{"compound": "C_N at the 180° (11-20) domain wall in wurtzite AlN", "system": "armchair IDB, charge state q = -1, defect coverage of 1 per 107 Å² of domain wall", "method": "r2SCAN+rVV10", "d_min(C) at the lowest-energy domain-wall site [Å]": 1.88, "AIM charge of C (Bader partitioning) at its optimal site at the domain wall [e]": -3.10, "distance from C to its nearest bonded neighbour in the preferred domain [Å]": 1.89, "QB(C), lower-energy domain [e]": -3.09}